Simulation summary

Task: estimate the DFT-r2SCAN result for Au₂AgPd₂Zn₂ (C2/m).
Answer: average nearest-neighbor distance at the 13-coordinate Pd site 2.843 Å